Calculated properties

## bare TiN(100) surface versus an amorphous SiO2 surface with 4.1 OH per nm², initial uptake of RuO4 after the inhibitor pivalic acid (100 Pa; a full layer wherever it stays), 10 Pa precursor partial pressure
transition-state theory on rev-vdW-DF2//r2SCAN+rVV10 (no better than guessing on published processes) results
remark: this method missed its lab check on sticking probabilities; first steps on ideal surfaces, not a film's selectivity; one patch of a glass that a learned potential made; the slab has a lower form; this approach missed its lab check on selectivity; uptake on TiN(100) is rough
log10(rate on TiN(100) / rate on SiO2) at 150 °C: 1.7